Computed values

With r²SCAN+D3(BJ), we obtain for CaC2N2Se2 (C2/c) (+2.4% uniaxial strain along [010]) an energy relative to the unstrained structure of 1.266 meV/atom and an axial stress under uniaxial loading (tensile positive) of 0.918 GPa.
Calculations on RbK5P2 (P3m1) (+1.5% biaxial strain in the (0001) plane, other dimensions held) with DFT (PBEsol) yield an energy relative to the unstrained structure of 1.853 meV/atom and an average of the two in-plane principal stresses (tension taken as positive) of 0.544 GPa.